First-principles data

compound; functional; remark; ΔE for moving the solute from its most stable bulk Mo site to the segregation site (negative = downhill) [eV]
silicon migration along a Σ5 [001](210) symmetric tilt grain boundary of bcc-Mo; GGA-PBEsol; the same calculation in r2SCAN missed its lab check; -1.27